Computed values

formula & space group & method & E_mix (ref. In2Al2PAs3 and In2Al2NAs3, both P-4m2) [meV per atom] \\
\hline
In4Al4PNAs6 & I-42m, no. 121 & PBEsol & -7.019 \\